{"formula": "amorphous HfO2 with 6.7 OH/nm²", "case": "reaction O-H* + SiH3Cl → O-SiH3* + HCl, 1.19 nm² cell, gas at 10 Pa", "xc": "transition-state theory on ωB97M-V//r²SCAN+rVV10", "remark": "r2SCAN+rVV10 missed its lab check on sticking probabilities; a lower path may exist; one patch of a glass that a learned potential made; other bonds change too", "Arrhenius activation energy at 250 °C, relative to the adsorbed state [eV]": 0.92, "log10 of the surface reaction rate constant relative to the adsorbed state, k in s⁻¹, T = 250 °C": 4.3, "log10 of the rate constant of the reverse reaction in s⁻¹ at 250 °C": 4.3, "base-10 logarithm of the reactive sticking coefficient, 250 °C": -7.8}